[r2SCAN] Al5La4Br2 (space group Cmmm, orthorhombic): absorption of a small sphere in water (400 to 700 nm) = 22 μm²/μm³, absorption of a small sphere in water (700 to 1350 nm) = 7.6 μm²/μm³
[r2SCAN] YGeS (space group I4/mmm, tetragonal): absorption of a small sphere in water (400 to 700 nm) = 22 μm²/μm³, absorption of a small sphere in water (700 to 1350 nm) = 4.4 μm²/μm³
[r2SCAN] Ir4ScB4 (space group P42/nmc, tetragonal): absorption of a small sphere in water (400 to 700 nm) = 12 μm²/μm³, absorption of a small sphere in water (700 to 1350 nm) = 5.4 μm²/μm³
[r²SCAN+rVV10] Y5SbSe5 (space group C2/m, monoclinic): absorption of a small sphere in water (400 to 700 nm) = 6.3 μm²/μm³, absorption of a small sphere in water (700 to 1350 nm) = 23 μm²/μm³
[r2SCAN] Al5Ni3 (space group C2/c, monoclinic): absorption of a small sphere in water (400 to 700 nm) = 13 μm²/μm³, absorption of a small sphere in water (700 to 1350 nm) = 4.3 μm²/μm³
[r2SCAN] ZnCuTi (space group P4/nmm, tetragonal): absorption of a small sphere in water (400 to 700 nm) = 14 μm²/μm³, absorption of a small sphere in water (700 to 1350 nm) = 4.2 μm²/μm³
[r2SCAN] ScHfFeRu (space group F-43m): absorption of a small sphere in water (400 to 700 nm) = 11 μm²/μm³, absorption of a small sphere in water (700 to 1350 nm) = 5.0 μm²/μm³
[r2SCAN] CuMnTi2 (space group P4/mmm, tetragonal): absorption of a small sphere in water (400 to 700 nm) = 9.0 μm²/μm³, absorption of a small sphere in water (700 to 1350 nm) = 5.1 μm²/μm³
[r²SCAN+rVV10] CuSrSb (space group I41md, tetragonal): absorption of a small sphere in water (400 to 700 nm) = 14 μm²/μm³, absorption of a small sphere in water (700 to 1350 nm) = 1.2 μm²/μm³
[r2SCAN] Pd2Pt8Zn (space group C2/m): absorption of a small sphere in water (400 to 700 nm) = 12 μm²/μm³, absorption of a small sphere in water (700 to 1350 nm) = 2.2 μm²/μm³
[r2SCAN] Sc4FeGa12 (space group Im-3m): absorption of a small sphere in water (400 to 700 nm) = 13 μm²/μm³, absorption of a small sphere in water (700 to 1350 nm) = 3.9 μm²/μm³
[r2SCAN] VFeNi2 (space group P4/mmm): absorption of a small sphere in water (400 to 700 nm) = 8.5 μm²/μm³, absorption of a small sphere in water (700 to 1350 nm) = 2.5 μm²/μm³
[r2SCAN] RhNi2Sr (space group R3m, rhombohedral): absorption of a small sphere in water (400 to 700 nm) = 16 μm²/μm³, absorption of a small sphere in water (700 to 1350 nm) = 3.5 μm²/μm³
[r2SCAN] SnZr5Sb2 (space group I4/mcm, tetragonal): absorption of a small sphere in water (400 to 700 nm) = 15 μm²/μm³, absorption of a small sphere in water (700 to 1350 nm) = 6.0 μm²/μm³
[r²SCAN+rVV10] tetragonal CoSe: absorption of a small sphere in water (400 to 700 nm) = 17 μm²/μm³, absorption of a small sphere in water (700 to 1350 nm) = 6.9 μm²/μm³
[r2SCAN] Sn3PdHf5 (space group P63/mcm, hexagonal): absorption of a small sphere in water (400 to 700 nm) = 15 μm²/μm³, absorption of a small sphere in water (700 to 1350 nm) = 5.8 μm²/μm³
[r2SCAN] Sc2VIr5B2 (space group P4/mbm): absorption of a small sphere in water (400 to 700 nm) = 8.7 μm²/μm³, absorption of a small sphere in water (700 to 1350 nm) = 2.7 μm²/μm³
[r2SCAN] Ni2ZnAl (space group P4/mmm): absorption of a small sphere in water (400 to 700 nm) = 28 μm²/μm³, absorption of a small sphere in water (700 to 1350 nm) = 6.8 μm²/μm³
[r2SCAN] CrVTa (space group Imma, orthorhombic): absorption of a small sphere in water (400 to 700 nm) = 8.4 μm²/μm³, absorption of a small sphere in water (700 to 1350 nm) = 2.5 μm²/μm³
[r2SCAN] CaRh6Ge3Sb (space group P-6m2): absorption of a small sphere in water (400 to 700 nm) = 16 μm²/μm³, absorption of a small sphere in water (700 to 1350 nm) = 4.5 μm²/μm³
[r2SCAN] AlAg2Y (space group Fm-3m, cubic): absorption of a small sphere in water (400 to 700 nm) = 19 μm²/μm³, absorption of a small sphere in water (700 to 1350 nm) = 6.7 μm²/μm³
[r2SCAN] Pd2RuSc3 (space group P4/mmm, tetragonal): absorption of a small sphere in water (400 to 700 nm) = 22 μm²/μm³, absorption of a small sphere in water (700 to 1350 nm) = 6.2 μm²/μm³
[r²SCAN+rVV10] AgCaSb (space group P63/mmc, hexagonal): absorption of a small sphere in water (400 to 700 nm) = 9.4 μm²/μm³, absorption of a small sphere in water (700 to 1350 nm) = 0.86 μm²/μm³
[r2SCAN] In8AuCa2 (space group P4/mmm, tetragonal): absorption of a small sphere in water (400 to 700 nm) = 12 μm²/μm³, absorption of a small sphere in water (700 to 1350 nm) = 2.4 μm²/μm³
[r2SCAN] InY3O (space group I4/mmm, tetragonal): absorption of a small sphere in water (400 to 700 nm) = 23 μm²/μm³, absorption of a small sphere in water (700 to 1350 nm) = 5.7 μm²/μm³
[r2SCAN] Sc2GeTe (space group R3m, rhombohedral): absorption of a small sphere in water (400 to 700 nm) = 13 μm²/μm³, absorption of a small sphere in water (700 to 1350 nm) = 4.8 μm²/μm³
[r2SCAN] GaAu5Mg (space group P4/mmm, tetragonal): absorption of a small sphere in water (400 to 700 nm) = 22 μm²/μm³, absorption of a small sphere in water (700 to 1350 nm) = 2.0 μm²/μm³
[r2SCAN] CoY3Ge7 (space group Amm2, orthorhombic): absorption of a small sphere in water (400 to 700 nm) = 13 μm²/μm³, absorption of a small sphere in water (700 to 1350 nm) = 4.2 μm²/μm³
[r2SCAN] SrRhAsF (space group P4/nmm): absorption of a small sphere in water (400 to 700 nm) = 14 μm²/μm³, absorption of a small sphere in water (700 to 1350 nm) = 11 μm²/μm³
[r2SCAN] Zn2Cu2La (space group I4/mmm, tetragonal): absorption of a small sphere in water (400 to 700 nm) = 25 μm²/μm³, absorption of a small sphere in water (700 to 1350 nm) = 3.1 μm²/μm³
[r2SCAN] Hf6Ru5Rh (space group Immm): absorption of a small sphere in water (400 to 700 nm) = 12 μm²/μm³, absorption of a small sphere in water (700 to 1350 nm) = 5.7 μm²/μm³
[r2SCAN] Co2MgLaGe2 (space group P4mm, tetragonal): absorption of a small sphere in water (400 to 700 nm) = 15 μm²/μm³, absorption of a small sphere in water (700 to 1350 nm) = 6.9 μm²/μm³